First-principles data

compound	system	method	remark	¹⁷O quadrupolar coupling constant C_Q [MHz]	η (EFG)
amorphous InGaZnO4	O atom (neighbours Ga at 1.90 Å (which has 5 O), Zn at 2.03 Å (5 O), In at 2.08 Å (4 O); 2.6 Å from the defect) at an O vacancy holding one H (charge +1; as H on metal; the missing O was bonded to 2 In, 1 Ga and 1 Zn; nearest metals In at 2.0 Å, Zn at 2.1 Å, Ga at 2.2 Å, In at 2.8 Å and Zn at 3.2 Å)	HSE06 on r²SCAN geometries	such values missed their lab check; a learned potential made the glass	4.78	0.63